Within r²SCAN+rVV10, RhSe (Cmcm, orthorhombic) is found to have a plasma frequency of 3.92 eV, a rms Fermi velocity of 3.68 ×10⁵ m/s, a resistivity times mean free path of 13.2 ×10⁻¹⁶ Ω m², a lowest plasma frequency of 3.33 eV, a highest plasma frequency of 4.32 eV and a resistivity times mean free path along best axis of 11.1 ×10⁻¹⁶ Ω m².